First-principles data

compound	space group	case	method	result
YRuSb2	P4/nmm	99Ru Mössbauer spectrum	DFT-r2SCAN	δ(Ru) relative to metallic Ru -0.58 mm/s; Mössbauer quadrupole coupling of ruthenium 0.00 mm/s
Ta6NbRu2	C2/m, No. 12	Mössbauer hyperfine parameters of 99Ru	DFT-r2SCAN	δ(Ru) relative to metallic Ru 0.01 mm/s; Mössbauer quadrupole coupling of ruthenium 0.52 mm/s; EFG tensor eigenvalue Vzz for Ru 6.67 ×10²¹ V/m²; electric field gradient asymmetry η at the ruthenium nucleus 0.03
TlPbRuCl6	P-31c, No. 163	Mössbauer hyperfine parameters of 99Ru	r2SCAN+rVV10	δ(Ru) relative to metallic Ru -0.66 mm/s; Mössbauer quadrupole coupling of ruthenium 1.36 mm/s; EFG tensor eigenvalue Vzz for Ru 17.5 ×10²¹ V/m²; electric field gradient asymmetry η at the ruthenium nucleus 0.00
Sc3Co2Ru	P4/mmm	99Ru Mössbauer spectrum	DFT-r2SCAN	δ(Ru) relative to metallic Ru -0.07 mm/s; Mössbauer quadrupole coupling of ruthenium 0.01 mm/s
RaLaNiRuO6	I-4	99Ru Mössbauer spectrum	DFT-r2SCAN	δ(Ru) relative to metallic Ru -0.03 mm/s; Mössbauer quadrupole coupling of ruthenium 0.09 mm/s; EFG tensor eigenvalue Vzz for Ru 1.18 ×10²¹ V/m²; electric field gradient asymmetry η at the ruthenium nucleus 0.03
SrNiRuP2	I-4m2, No. 119	Mössbauer hyperfine parameters of 99Ru	DFT-r2SCAN	δ(Ru) relative to metallic Ru -0.27 mm/s; Mössbauer quadrupole coupling of ruthenium -0.06 mm/s; EFG tensor eigenvalue Vzz for Ru -0.73 ×10²¹ V/m²; electric field gradient asymmetry η at the ruthenium nucleus 0.00
Ta2RuPt	C2/m	99Ru Mössbauer spectrum	DFT-r2SCAN	δ(Ru) relative to metallic Ru -0.01 mm/s; Mössbauer quadrupole coupling of ruthenium 0.45 mm/s; EFG tensor eigenvalue Vzz for Ru 5.80 ×10²¹ V/m²; electric field gradient asymmetry η at the ruthenium nucleus 0.22
RuPtCuSi	F-43m, No. 216	Mössbauer hyperfine parameters of 99Ru	DFT-r2SCAN	δ(Ru) relative to metallic Ru -0.60 mm/s; Mössbauer quadrupole coupling of ruthenium 0.00 mm/s
V14FeRu	P4/mmm, No. 123	Mössbauer hyperfine parameters of 99Ru	DFT-r2SCAN	δ(Ru) relative to metallic Ru 0.30 mm/s
LaRuIrP2	P4/nmm, No. 129	Mössbauer hyperfine parameters of 99Ru	DFT-r2SCAN	δ(Ru) relative to metallic Ru -0.48 mm/s; Mössbauer quadrupole coupling of ruthenium 0.01 mm/s; EFG tensor eigenvalue Vzz for Ru 0.188 ×10²¹ V/m²; electric field gradient asymmetry η at the ruthenium nucleus 0.00
Sr3La3Zn2RuO12	Cm	99Ru Mössbauer spectrum	DFT-r2SCAN	δ(Ru) relative to metallic Ru 0.07 mm/s; Mössbauer quadrupole coupling of ruthenium 0.54 mm/s; EFG tensor eigenvalue Vzz for Ru 7.01 ×10²¹ V/m²; electric field gradient asymmetry η at the ruthenium nucleus 0.04
Zr3RuB7	Cmcm	99Ru Mössbauer spectrum	DFT-r2SCAN	δ(Ru) relative to metallic Ru -0.21 mm/s; Mössbauer quadrupole coupling of ruthenium -0.14 mm/s; EFG tensor eigenvalue Vzz for Ru -1.83 ×10²¹ V/m²; electric field gradient asymmetry η at the ruthenium nucleus 0.28